Computed values

We ran r²SCAN on PdAgAl₂ in Fm3̄m and found that its ΔE_f is -0.4 eV/atom. When La₆P₂NS₃ in C2/m is calculated with r²SCAN+rVV10, the ΔE_f is -2.1 eV/atom. We ran r²SCAN on Mg₂SbH in P2₁/m and found that its ΔE_f is -0.4 eV/atom. We ran r²SCAN+rVV10 on Cs₂OsCl₆ in I4/mmm and found that its ΔE_f is -1.6 eV/atom. We ran r²SCAN+rVV10 on PtPTe in Pbcn and found that its ΔE_f is -0.4 eV/atom. When NiZn2 in Pnma is calculated with r²SCAN, the ΔE_f is -0.2 eV/atom. We ran r²SCAN on Sc3Hf2Al3 in Immm and found that its ΔE_f is -0.3 eV/atom. When AgInO(SO4) in C2/c is calculated with r²SCAN, the ΔE_f is -1.3 eV/atom. We ran r²SCAN on Ba2Ag5Zn5 in Pmmm and found that its ΔE_f is -0.2 eV/atom. We ran r²SCAN on Cs₂CdCr₄O₁₄·2H₂O in P1̄ and found that its ΔE_f is -1.7 eV/atom. When BaAgAu₂In in I4̄m2 is calculated with r²SCAN, the ΔE_f is -0.5 eV/atom. We ran r²SCAN on HfMnAs2 in P-6m2 and found that its ΔE_f is -0.7 eV/atom.